At the rSCAN level, a two-dimensional crystal of BiSbSeTe₂ (biaxial in-plane strain ε = +4%) (remark: doubtful) shows an E_vac − E_VBM of 5.75 eV.
According to SCAN, a sheet of TlI has an E_vac − E_VBM of 5.51 eV.